DFT results

mBEEF gives Ta4CuPtAl4 (space group Amm2) a D(E) averaged from about 0.2 eV below to about 0.2 eV above EF of 0.516 states/eV per atom.
DFT-PBEsol predicts that Mg4IrPdIn2 (space group P-6m2) has a D(E) averaged from about 0.2 eV below to about 0.2 eV above EF of 0.499 states/eV per atom, a Voigt–Reuss–Hill shear modulus of 29.10 GPa, a modulus of elasticity (Hill average) of 78.28 GPa, a C11 of 149.4 GPa, a C12 of 98.18 GPa and a C13 of 39.75 GPa.
DFT-HSE06 gives VTa2Nb2 (space group C2/m) a D(E) averaged from about 0.2 eV below to about 0.2 eV above EF of 0.948 states/eV per atom.
DFT-r2SCAN predicts that Nb2Mo3 (space group I4/mmm) has a D(E) averaged from about 0.2 eV below to about 0.2 eV above EF of 0.526 states/eV per atom, a direction-averaged ωp of 7.159 eV, an intraband plasma energy for polarisation parallel to the basal plane of 7.419 eV, an intraband plasma energy for polarisation parallel to the c axis of 6.608 eV, a ρ0λ averaged over transport directions of 8.136 10⁻¹⁶ Ω m² and an in-plane ρλ product of 7.597 10⁻¹⁶ Ω m².
optPBE-vdW gives Co3Al (space group Fm-3m) a D(E) averaged from about 0.2 eV below to about 0.2 eV above EF of 1.202 states/eV per atom, an avg. Fermi velocity vF of 2.143 10⁵ m/s, a near-EF spin polarization of -63.76 % and a largest on-site spin moment of 1.638 Bohr magnetons.
DFT-r2SCAN predicts that Hf4ON (space group Cmmm) (on the lattice of Hf4CN) has a D(E) averaged from about 0.2 eV below to about 0.2 eV above EF of 0.376 states/eV per atom, a direction-averaged ωp of 3.623 eV and a ρ0λ averaged over transport directions of 18.28 10⁻¹⁶ Ω m².
PBEsol+U predicts that Eu2O2Se (space group P-3m1) has a D(E) averaged from about 0.2 eV below to about 0.2 eV above EF of 0.368 states/eV per atom, a near-EF spin polarization of 93.91 % and a largest on-site spin moment of 5.942 Bohr magnetons.
DFT-PBEsol gives TaCr2N (space group Cmmm) a D(E) averaged from about 0.2 eV below to about 0.2 eV above EF of 0.714 states/eV per atom, an avg. Fermi velocity vF of 3.108 10⁵ m/s, a Voigt–Reuss–Hill shear modulus of 97.35 GPa, a modulus of elasticity (Hill average) of 261.8 GPa, a Voigt-Reuss-Hill Poisson ratio ν_VRH of 0.345 and a longitudinal sound velocity vl (polycrystalline) of 6.145 km s⁻¹.
DFT-PBEsol gives ZrIrAuZn (space group I-4m2) a D(E) averaged from about 0.2 eV below to about 0.2 eV above EF of 0.355 states/eV per atom, an avg. Fermi velocity vF of 2.546 10⁵ m/s, a Voigt–Reuss–Hill shear modulus of 50.86 GPa, a modulus of elasticity (Hill average) of 140.0 GPa, a C11 of 210.9 GPa and a C12 of 183.9 GPa.
LAK predicts that Re5Ga (space group Cmmm) (+1.5% biaxial strain in the (100) plane) has a D(E) averaged from about 0.2 eV below to about 0.2 eV above EF of 0.847 states/eV per atom.
PBEsol+D3 gives CaMgAu2Si (space group I-4m2) a D(E) averaged from about 0.2 eV below to about 0.2 eV above EF of 0.498 states/eV per atom.
DFT-HSE06 gives LaCuNiP2 (space group I-4m2) (remark: doubtful: it relaxed to a cell whose proportions differ from the given one's by over 8%) a D(E) averaged from about 0.2 eV below to about 0.2 eV above EF of 0.166 states/eV per atom.
DFT-r2SCAN gives SbSeO (space group I4/mmm) (on the lattice of SbSO) a D(E) averaged from about 0.2 eV below to about 0.2 eV above EF of 0.098 states/eV per atom.
LAK predicts that NiAs-type TiAs (+4.5% shear strain between [11-20] and [1-100]) has a D(E) averaged from about 0.2 eV below to about 0.2 eV above EF of 0.758 states/eV per atom, an avg. Fermi velocity vF of 3.163 10⁵ m/s, a strain energy per atom of 6.408 meV atom⁻¹ and a tangential stress of 2.487 GPa.
HLE17 gives HfTiNbSn (space group P4mm) a D(E) averaged from about 0.2 eV below to about 0.2 eV above EF of 0.766 states/eV per atom and an avg. Fermi velocity vF of 3.411 10⁵ m/s.
DFT-r2SCAN predicts that Hf2CN (space group I41/amd) has a D(E) averaged from about 0.2 eV below to about 0.2 eV above EF of 0.205 states/eV per atom.